First-principles data

We ran harmonic transition-state theory on rev-vdW-DF2 on the elementary step H₂O* → OH* + H* on Ru(10-15) precovered with 1.8 cyclopentadienyl groups per nm² (periodic surface cell of 1.69 square nanometres) (remark: this method missed its lab check on clean surfaces' barriers; any barrier to entering the layer is left out) and found that its log10 γ (reaction probability per gas-phase collision with the surface, no blocking by the layer, 300 °C) is -1.2.
When an added silver atom in amorphous SiOₓ at x = 1.5 (net charge 0, mean of the cells) is calculated with HSE06 on r2SCAN geometries (remark: not checked against measurements; the glass is a bond-switching model; charge or spin leaves the guest in some cells), the barrier for 10 Å migration out of its deepest site is 1.20 eV.
When layered hexagonal (held flat) Zn0.67Mg0.33O with La on 12.5% of the cation sites and compensating vacancies on 6.25% of the cation sites (stress-free, one quasi-random Zn23Mg16La6O48 cell) is calculated with r2SCAN+rVV10 (remark: not checked against measurements), the a-axis lattice parameter is 3.500 Å and the c lattice parameter is 4.505 Å.
We ran optB88-vdW//rev-vdW-DF2 on the C(CH₃)CH₂CH₂CH₂CH ring adsorbed on Hf/N-terminated HfN(100) (remark: the same calculation in rev-vdW-DF2 missed its lab check on binding energies) and found that its harmonic Gibbs free energy of adsorption at 10 Pa and 200 °C is 0.05 eV, its harmonic Gibbs free energy of adsorption at 10 Pa and 300 °C is 0.33 eV and its harmonic Gibbs free energy of adsorption at 10 Pa and 400 °C is 0.61 eV.
When the splitting of the silicon model compound Si(SiH₃)₃-SiH₃ at the Si-Si bond by the NH₂O⁻ anion in water (3 additional explicit H₂O, etchant at 1 mol L⁻¹, associative reaction path) is calculated with LC-ωPBE-D3(BJ)/SMD//B3LYP-D4 (remark: this method missed its lab check; the change with temperature is unreliable), the log10 of the Eyring rate constant per bond (s⁻¹) at 80 °C and 1 M etchant is -4.4.
We ran GGA-PBEsol on Ta at the Σ13 (431) symmetric tilt grain boundary about [-111] in fcc Cu (area per solute atom of 0.98 nm²) (remark: only its sign in r2SCAN was checked against measurements) and found that its Rice-Wang change in work of separation per solute atom, solute left in its as-cleaved position (negative if embrittling) is 1.17 eV.
We ran LAK on r2SCAN geometries on an O atom (bonded to 3 Ga; 3.29 Å from the defect) at an O vacancy holding two H (charge +2; as one H on metal and a hydroxyl; the missing O was bonded to 3 Ga; nearest metals Ga at 1.9 Å, Ga at 1.9 Å, Ga at 3.1 Å, Ga at 3.8 Å and Ga at 3.9 Å) in amorphous InGaO_x (In/Ga = 1/5) (remark: such values missed their lab check; a learned potential made the glass) and found that its C_Q (e²qQ/h) of ¹⁷O is 4.91 MHz.
We ran DD-RSH-CAM on a ruthenium interstitial defect in 2H-MoTe₂ (remark: a lower state may be missing; unreliable, as a larger cell changes the relaxation energy greatly; this method missed its lab check on levels) and found that its Franck–Condon relaxation energy on hole trapping by the -1 charge state is 0.34 eV and its average phonon energy ⟨ħω⟩ for hole trapping at a defect of charge -1 is 22 meV.